Calculated properties

| Crystal | Space group | System | Functional | Remark | Result |
|---|---|---|---|---|---|
| (001) tetragonal TiNbN2 surface | I41/amd, #141 | slab thickness = 6.5 Å | PET-OMAD-S (machine-learned potential) | - | surface energy 1.09 J/m² |
| monoclinic ordered MoS1.5Te0.5 | Cm, #8 | - | PBE+D3(BJ) | doubtful | mean electron effective mass 0.62 electron masses |
| (010) orthorhombic CdSb surface | Pbca, #61 | slab thickness = 8.2 Å | r2SCAN | - | ionization potential 4.63 eV |
| rhombohedral ordered In1.5Al0.5O3 | R3, #146 | W_{In} defect (site 1 of 3), 1 out of 12 | LDA | - | lattice constant a 5.307 Å; lattice constant c 13.82 Å; mean distance from the doped site to its 6 nearest neighbours 2.062 Å; change in volume per atom -0.273 % |
| tetragonal AlHfZrNbO8 | I-4, #82 | - | HSE06@PBE | - | calculated band gap 4.95 eV |
| (110) half-Heusler YAuPb surface | - | slab thickness = 14.3 Å | r2SCAN | - | work function 3.81 eV |
| orthorhombic PtSi | Pnma | Ag substituting for Pt, 25% Ag | optB88-vdW | - | density of states within about 0.4 eV of the Fermi level 0.316 states/eV per atom |
| TaNbCN | P3m1 | - | PBEsol | - | lowest optical phonon at the zone centre (negative if imaginary) 149.4 cm⁻¹ |